Simulation summary

(21-33) twin boundary in hexagonal close-packed ruthenium / LAK + Landauer transport (remark: the same calculation in r2SCAN missed its lab check) / resistance-area product 0.628 fΩ m² / ⟨R⟩, average electron reflection probability 51.3 % / Landauer–Büttiker conductance per unit area 0.8157 ×10¹⁵ S/m²
asymmetric 33.6° grain boundary (-2 -13 5)/(-3 -3 2) (Σ33) in CsCl-type OsAl / r²SCAN + Landauer transport (remark: this method missed its lab check on pure metals' clean boundaries; a form of nearly equal energy has another resistance) / resistance-area product 1.22 fΩ m² / mean electron reflection probability for incidence from the (-2 -13 5) grain 61.2 % / mean electron reflection probability for incidence from the (-3 -3 2) grain 63.1 % / Landauer–Büttiker conductance per unit area 0.5104 ×10¹⁵ S/m²
bcc W(110) / 4 atomic planes of W2N (fcc metal with ordered N in half of its octahedral holes)(001) / bcc W(110) junction, listed from the bottom up, matched at 8:3:8 surface cells, strained by up to 3%, each crystal's close-packed rows turned from the last one's by 8° then 8° / r²SCAN + Landauer transport (remark: this method missed its lab check on sharp joins of pure metals; an idealized interface; a layer is distorted or partly rebuilt; a lower structure may exist) / resistance-area product 2.64 fΩ m² / ⟨R⟩, average electron reflection probability 68.5 % / Landauer–Büttiker conductance per unit area 0.2595 ×10¹⁵ S/m²
bcc Mo(110) / Si-terminated fluorite CoSi2(111) junction, listed from the bottom up, matched at 15:8 surface cells, strained by up to 2.4%, each crystal's close-packed rows turned from the last one's by 5° / LAK + Landauer transport (remark: the same calculation in r2SCAN missed its lab check on sharp joins of pure metals; an idealized interface; a layer is distorted or partly rebuilt) / resistance-area product 2.02 fΩ m² / average reflection probability R for electrons incident from the lower Mo side 72.3 % / mean electron reflection probability for incidence from the upper CoSi2 59.2 % / Landauer–Büttiker conductance per unit area 0.3251 ×10¹⁵ S/m²